Computed values

Formula  Case  Functional  Remark  Change in the electrostatic potential step (top vacuum minus bottom vacuum) [mV]  Half the magnitude of the change in 2D out-of-plane polarization on switching [pC/m]
bilayer of H-MoSTe (Te-Mo-S from the bottom) on H-MoSTe (S-Mo-Te from the bottom) sliding from AbA BcB to AbA CaC stacking  atomic planes listed from the bottom, A/B/C for anions and a/b/c for cations  HSE06-D3(BJ) on r2SCAN+rVV10 geometries  not checked against measurements  38.2  0.169
a bilayer of α-In2Se3-type Ga2Te3 (fourfold side up) on α-In2Se3-type Ga2Te3 (fourfold side down) sliding from AbBcA BaCcB to AbBcA CbAaC stacking  sites lettered from the bottom, anions in capitals  rev-vdW-DF2  not checked against measurements; rough, as the gap is nearly or fully closed; a layer's own planes slip at some shifts, so it may keep its form only by symmetry  -29.3  0.130
bilayer GaSe (parallel, AbbA BccB → AbbA CaaC sliding)  biaxial strain ε = +4%, site order: bottom to top, uppercase = anion  HSE06-D3(BJ) on r2SCAN+rVV10 geometries  not checked against measurements  13.6  0.060
a parallel bilayer of boron phosphide sliding from Ab Bc to Ab Ca stacking  sites lettered from the bottom, anions in capitals  HSE06-D3(BJ) on r2SCAN+rVV10 geometries  not checked against measurements  -302.1  1.338
bilayer of boron phosphide on MoSSe (S-Mo-Se from the bottom) sliding from AbA Bc to AbA Ca stacking  site order bottom to top, uppercase = anion, coherently strained layers  DFT-LDA  not checked against measurements; only one of the two stackings is stable, so it can't switch  34.0  0.151